Simulation summary

## Pb7S2Se2Te3 in P-1, no. 2, neutral Se(Te) center (site 2 of 2), periodic cell with 28 atoms
GW (G0W0@PBEsol) results
calculated largest energy gap near the Fermi level: 0.740 eV
calculated HOMO-LUMO energy gap ΔEHL: 0.740 eV

## CoPdNi2 in P-6m2, no. 187
BEEF-vdW results
remark: doubtful: it includes the strain energy of another functional's geometry
formation energy: 0.1 eV per atom

## Mg14GaSn in P-6m2, no. 187, neutral N(i) center, pure-element reservoirs, 32-atom supercell
LDA results
remark: doubtful: it includes the strain energy of another functional's geometry
defect formation enthalpy ΔHf: -1.6 eV

## BaO6Cl2 in Fdd2, no. 43, N(O) center (site 2 of 3), sublattice concentration 1/24
r2SCAN+D3(BJ) results
total spin moment ms of the cell: 1 μB
max. atomic spin moment ms: 0.372 μB

## NbWRu2O8 in Pmmm, no. 47, neutral V(Ru) center (site 2 of 2), pure-element reservoirs, 36-atom supercell
LDA results
remark: doubtful: it includes the strain energy of another functional's geometry
defect formation enthalpy ΔHf: 1.6 eV

## Zr5Rh2Pt in Fmmm, no. 69, neutral V(Rh) center, pure-element reservoirs, 32-atom supercell
r²SCAN results
defect formation enthalpy ΔHf: 2.1 eV

## Hf5CuZn4 in P4/mmm, no. 123
BEEF-vdW results
near-Fermi-level density of states (DOS, window half-width ≈ 0.4 eV): 0.678 states/eV per atom

## CaMg2Tl4Al2 in C2/m, no. 12
MACE-MPA-0 (machine-learned potential) results
VRH shear modulus G: 7.22 GPa
Young's modulus (Voigt–Reuss–Hill average): 20.14 GPa
ω_max(Γ) of the simulation cell: 202.2 cm^-1
Poisson's ratio from the Hill-averaged bulk and shear moduli: 0.394
longitudinal acoustic velocity (polycrystalline average): 2.451 km s⁻¹
S-wave velocity of the polycrystalline material: 1.024 km s⁻¹

## W2CoPt in I4/mmm, neutral W-on-Pt antisite, 36-atom cell, from the pure elements
PBEsol results
defect formation enthalpy ΔHf: 1.4 eV

## Sr2Cu2Zn (1 0 0) surface in Immm, no. 71, d_slab = 6.3 Å
HISS results
remark: doubtful: it includes the strain energy of another functional's geometry
surface energy per unit area: 0.7 J/m^2

## Zr5Pb3P in P63/mcm, no. 193, O(P) center, sublattice concentration 1/4
MS1 results
near-Fermi-level density of states (DOS, window half-width ≈ 0.4 eV): 0.525 states/eV per atom

## Sc3Bi2Te in C2/c
PBEsol results
near-Fermi-level density of states (DOS, window half-width ≈ 0.4 eV): 0.483 states/eV per atom

## Pd3AuZn (0 0 1) surface in C2/c, no. 15, d_slab = 9.0 Å
r²SCAN results
average nearest-neighbor distance: 2.698 angstrom
extent of the slab's atomic coordinates along the surface normal: 7.052 angstrom
shortest nearest-neighbor distance: 2.651 angstrom

## Ir4CuAl5 (1 1 0) surface in P4/mmm, no. 123, d_slab = 4.2 Å
HSE06 results
near-Fermi-level density of states (DOS, window half-width ≈ 0.2 eV): 0.418 states/eV per atom

## MoBr4 in C2/m, neutral Br vacancy (site 2 of 3), 30-atom cell, Mo-rich
MACE-MPA-0 (machine-learned potential) results
remark: doubtful: it includes the strain energy of another functional's geometry
defect formation enthalpy ΔHf: 0.7 eV

## TiCuGeSi in P4/nmm, (100) surface, 5.4 Å film
LDA results
remark: doubtful: it includes the strain energy of another functional's geometry
surface energy per unit area: 2.2 J/m^2